* monoclinic HfO2 in P21/c, Nb on Hf's site next to Sc on Hf's site, charge -1, spin 1/2, about C1 symmetry, nucleus: Hf with 7 O at 2.05 to 2.26 Å, 3.29 Å from the atom with the most spin: r2SCAN on HSE06 geometries N↑ − N↓ in the atom's Voronoi cell 0.000 electrons
* 4H-SiC in P63mc, C on Si's site next to vanadium (V, which isn't a vacancy) on Si's site, 4H polytype, charge -1, spin 1, on the quasi-cubic site of Si and the quasi-cubic site of Si, about C1 symmetry, nucleus: Si with 4 C at 1.85 to 1.90 Å, 3.03 Å from the atom with the most spin: PBEsol on HSE06 geometries N↑ − N↓ in the atom's Voronoi cell 0.012 electrons